Computed values

Calculations on the (100) surface of TiB (Cmcm) (4.9 Å film) with HSEsol yield a workfunction of 3.97 eV.
With PBEsol, we obtain for the (10-10) surface of Zn2Al7 (P-31m) (16.9 Å film) a workfunction of 4.12 eV.
With HSE06, we obtain for the (001) surface of Zr3CoGe2 (Pnma) (10.4 Å film) a workfunction of 4.09 eV.
With r²SCAN, we obtain for a slab model of the (100) surface of Pt$_2$Al (thickness of about 11 Å, with substitution of the outermost Pt by Au) a workfunction of 4.70 eV.